First-principles data

Ag migration along the Σ5 (210)[001] symmetric tilt grain boundary in fcc Ir
functional: PBEsol
remark: the same calculation in r2SCAN missed its lab check
migration barrier of the pair of substitutional Ag and a vacancy on Ir sites (along [001]): 2.24 eV
migration barrier of the pair of substitutional Ag and a vacancy on Ir sites (along [1-20]): 2.35 eV
migration barrier of the Ag interstitial or interstitialcy (along [001]): 1.92 eV
migration barrier of the Ag interstitial or interstitialcy (along [1-20]): 2.65 eV